Crystal  System  Theory  Remark  H–Br separation at the saddle point for the bond that forms [Å]  Mo–O separation at the saddle point for the bond that forms [Å]  d_TS(O–H) of the bond cleaved in the reaction [Å]  Minimum possible magnitude of the transition state's imaginary frequency [cm^-1]  Zero-point correction to the activation energy measured from the separated reactants [eV]
disordered RuO2 layer on Ru(0001), with 3.8 OH per nm² (a model of ruthenium's native oxide)  reaction O-H* + MoO2Br2 → O-MoO2Br* + HBr, 1.57 nm² periodic slab model  r2SCAN+rVV10  one patch of a glass that a learned potential made  1.50  2.42  1.60  133  -0.12